First-principles data

Task: estimate the PBEsol on rescaled r2SCAN geometries result for B trapped at a vacancy of Ta in Ta2N (space group P-31m) (B next to 5 Ta and 2 N, including the vacancy's formation, B taken from α-rhombohedral B, removed Ta referred to the pure element) (remark: not checked against measurements; a site further from the vacancy may bind it more).
Answer: solution energy (without zero-point energy) 2.88 eV

Q: What does PBEsol on r2SCAN geometries give for Pd on N's site in HfN (space group Fm-3m) (rich limits set by the pure elements or spontaneous vacancies, ignoring other compounds) (remark: not checked against measurements)?
A: The solution energy (Hf-rich, Pd from bulk Pd) is 3.11 eV and the solution energy (N-rich, Pd from bulk Pd) is 5.01 eV.

Task: estimate the r²SCAN result for interstitially incorporated Co in amorphous Al3O3N (q = +3, E_F = E_g/2 above the VBM, average of the lowest-energy sites of all cells) (remark: not checked against measurements; a learned potential made the glass).
Answer: solution energy (against bulk Co) 3.81 eV and solution energy (against a free Co atom) -0.81 eV

Q: What does PBEsol on rescaled RPBE geometries give for S at a vacancy trap site in Co (space group P6_3/mmc, #194) (ferromagnetic, S with 12 Co neighbors, vacancy formation included, S referenced to gas-phase S2) (remark: not checked against measurements)?
A: The solution energy (without zero-point energy) is -0.55 eV and the solution energy (with zero-point energy from RPBE) is -0.56 eV.

Task: estimate the PBEsol on rescaled r2SCAN geometries result for an O(i) center in Nb2N (space group P-31m, #162) (lowest-energy site, O coordinated by 6 Nb and 2 N, relative to gas-phase O2) (remark: not checked against measurements).
Answer: solution energy (without zero-point energy) -2.61 eV and solution energy (with zero-point energy from r2SCAN) -2.58 eV

Task: estimate the r²SCAN result for a Li(Al) center in Ru2Al3 (space group I4/mmm, #139) (most favorable crystallographically distinct site) (remark: not checked against measurements).
Answer: solution energy (against bulk Li and bulk Al) 1.65 eV

Q: What does r²SCAN give for a Rh(i) center in WC (space group P-6m2, #187) (remark: not checked against measurements)?
A: The solution energy (against bulk Rh) is 10.68 eV.

Q: What does r²SCAN give for Br bound to the Ni vacancy in Ni3Si (space group Pm-3m, #221) (Br coordination: 11 Ni + 1 Si, one Si shifted from Si site to Ni site, includes vacancy creation, Br source: HBr (H2 evolved), reference for removed Ni: pure element) (remark: not checked against measurements)?
A: The solution energy (without zero-point energy) is 5.34 eV and the solution energy (with zero-point energy) is 5.34 eV.

Task: estimate the r²SCAN result for an Y(V) center in V2N (space group P-31m, #162) (rich limits from the elemental reference phases or the onset of spontaneous vacancy formation, neglecting secondary compound phases) (remark: not checked against measurements).
Answer: solution energy (V-rich, Y from bulk Y) 2.35 eV and solution energy (N-rich, Y from bulk Y) 0.70 eV

Q: What does r²SCAN give for one Co atom inserted into a silicon-rich a-SiN:H network containing 13% hydrogen (q = +3, E_F = E_g/2 above the VBM, average of the lowest-energy sites of all cells) (remark: not checked against measurements; the glass is a bond-switching model; charge or spin leaves the guest in some cells; an electronic state is unsure)?
A: The solution energy (against bulk Co) is 4.96 eV and the solution energy (against a free Co atom) is 0.33 eV.

Task: estimate the PBEsol on r2SCAN geometries result for a Ge(Mo) center in Mo3Si (space group Pm-3n, #223) (remark: not checked against measurements).
Answer: solution energy (against bulk Ge and bulk Mo) 1.91 eV

Task: estimate the PBEsol on rescaled r2SCAN geometries result for C bound to the Ti vacancy in CoTi (space group Pm-3m, #221) (C next to 2 Co and 4 Ti, one Co atom moved from its own site to a site of Ti, including the vacancy's formation, C taken from diamond, removed Ti referred to the pure element) (remark: not checked against measurements; run without spin, though r2SCAN and PBEsol would make the crystal ferromagnetic; the whole cell distorts, so it may depend much on the cell's size; the whole cell distorts around the lone vacancy, so it may depend much on the cell's size; a site further from the vacancy may bind it more).
Answer: solution energy (without zero-point energy) 0.67 eV

Task: estimate the HSE06 on r2SCAN geometries result for an extra Co atom in amorphous ZnSnO3 (charge +2, Fermi level at mid-gap, mean over cells' lowest sites) (remark: not checked against measurements; a learned potential made the glass; charge or spin leaves the guest in some cells; an electronic state is unsure; this method may prefer other sites).
Answer: solution energy (against a free Co atom) -6.06 eV

Q: What does PBEsol on r2SCAN geometries give for a Sn(B) center in ZrB2 (space group P6/mmm, #191) (rich limits from the elemental reference phases or the onset of spontaneous vacancy formation, neglecting secondary compound phases) (remark: not checked against measurements; may not be converged with the cell's size)?
A: The solution energy (Zr-rich, Sn from bulk Sn) is 5.18 eV and the solution energy (B-rich, Sn from bulk Sn) is 6.80 eV.

Q: What does RPBE on rescaled r2SCAN geometries give for an Ar(i) center in Ti2N (space group P4_2/mnm, #136) (energetically most favorable site, chemical potential taken from gaseous Ar) (remark: not checked against measurements)?
A: The solution energy (without zero-point energy) is 8.47 eV and the solution energy (with zero-point energy from r2SCAN) is 8.52 eV.

Task: estimate the optB86b-vdW on r2SCAN geometries result for an Y(Zr) center in ZrN (space group Fm-3m, #225) (rich limits from the elemental reference phases or the onset of spontaneous vacancy formation, neglecting secondary compound phases) (remark: not checked against measurements).
Answer: solution energy (Zr-rich, Y from bulk Y) -0.27 eV and solution energy (N-rich, Y from bulk Y) -3.09 eV

Task: estimate the r²SCAN result for a Sb(Ta) center in TaB2 (space group P6/mmm, #191) (remark: not checked against measurements; the ideal crystal is unstable in this method).
Answer: solution energy (against bulk Sb and bulk Ta) 7.81 eV

Task: estimate the r²SCAN result for an Os(C) center in W2C (space group P-31m, #162) (most favorable crystallographically distinct site) (remark: not checked against measurements).
Answer: solution energy (against bulk Os and diamond) 5.03 eV

Task: estimate the RPBE on rescaled r2SCAN geometries result for B trapped at a vacancy of Mo in Mo3Al (space group Pm-3n) (B next to 11 Mo and 1 Al, one Al atom moved from its own site to a site of Mo, including the vacancy's formation, B taken from B2H6 with release of H2, removed Mo referred to the pure element) (remark: not checked against measurements).
Answer: solution energy (without zero-point energy) 2.62 eV and solution energy (with zero-point energy from r2SCAN) 2.24 eV

Task: estimate the optB86b-vdW on r2SCAN geometries result for a K(Ru) center in Ru (space group P6_3/mmc, #194) (remark: not checked against measurements).
Answer: solution energy (against bulk K) 6.31 eV

Q: What does optB86b-vdW on r2SCAN geometries give for an Ir(Al) center in ScAl (space group Pm-3m, #221) (remark: not checked against measurements)?
A: The solution energy (against bulk Ir and bulk Al) is -1.16 eV.

Q: What does optB86b-vdW on r2SCAN geometries give for interstitial Fe in TaN (space group P-62m) (remark: not checked against measurements; may not be converged with the cell's size)?
A: The solution energy (against bulk Fe) is 5.88 eV.

Task: estimate the r2SCAN+rVV10 on r2SCAN geometries result for interstitially incorporated V in amorphous Si3N4 (q = +1, E_F = E_g/2 above the VBM, average of the lowest-energy sites of all cells) (remark: not checked against measurements; a learned potential made the glass; the guest binds to a flaw of the glass in some cells).
Answer: solution energy (against bulk V) 0.61 eV and solution energy (against a free V atom) -4.31 eV

Task: estimate the r²SCAN result for a Hf(Ti) center in Ti2CN (space group I4_1/amd, #141) (alloy with an ordered atomic arrangement) (remark: not checked against measurements).
Answer: solution energy (against bulk Hf and bulk Ti) 0.29 eV

Q: What does PBEsol on rescaled r2SCAN geometries give for interstitial Br in W (space group Pm-3n) (most stable site, Br next to 5 W, Br taken from HBr with release of H2) (remark: not checked against measurements)?
A: The solution energy (without zero-point energy) is 8.95 eV and the solution energy (with zero-point energy from r2SCAN) is 8.98 eV.

Task: estimate the optB86b-vdW on r2SCAN geometries result for a Hf(W) center in WN (space group Pm-3m, #221) (remark: not checked against measurements).
Answer: solution energy (against bulk Hf and bulk W) -0.99 eV

Q: What does r2SCAN on r2SCAN+rVV10 geometries give for one Ne atom in Y2Si2O7 in non-crystalline form (most stable location in one simulation box, center-to-nearest-atom distance in undisturbed glass: 2.56 Å, shortest contact: Ne···O 2.60 Å) (remark: not checked against measurements; a learned potential made the glass)?
A: The solution energy (from the free gas, negative if bound) is 0.11 eV.

Q: What does optB86b-vdW on r2SCAN geometries give for a Mn(i) center in W2N (space group I4_1/amd, #141) (remark: not checked against measurements; the host's order may not be its lowest)?
A: The solution energy (against bulk Mn) is 4.44 eV.

Task: estimate the r2SCAN on r2SCAN+rVV10 geometries result for one triplet O2 molecule in borosilicate glass with a 4:15 molar ratio of boron to silicon (model composition Si30B8O72) (most favorable site in one cell, center to nearest glass atom 3.15 Å before insertion, shortest contact after insertion 3.18 Å for O–O) (remark: not checked against measurements; the glass is a bond-switching model; the search can miss sites where the gas takes an electron or reacts).
Answer: solution energy (from the free gas, negative if bound) -0.11 eV

Q: What does PBEsol on r2SCAN geometries give for a Mn(Nb) center in NbSi2 (space group P6_222, #180) (remark: not checked against measurements)?
A: The solution energy (against bulk Mn and bulk Nb) is 1.49 eV.

Task: estimate the DD-PBE0 on r2SCAN geometries result for interstitially incorporated Sc in amorphous Si2N2O (q = +1, E_F = E_g/2 above the VBM, average of the lowest-energy sites of all cells) (remark: not checked against measurements; a learned potential made the glass; the guest binds to a flaw of the glass in some cells; the glass settled further in some cells).
Answer: solution energy (against a free Sc atom) -5.67 eV

Q: What does PBEsol on r2SCAN geometries give for interstitially incorporated Pt in amorphous Si2N2O (charge state 0, averaged over the lowest-energy site in each cell) (remark: not checked against measurements; a learned potential made the glass; the guest binds to a flaw of the glass in some cells)?
A: The solution energy (against bulk Pt) is 1.40 eV and the solution energy (against a free Pt atom) is -5.02 eV.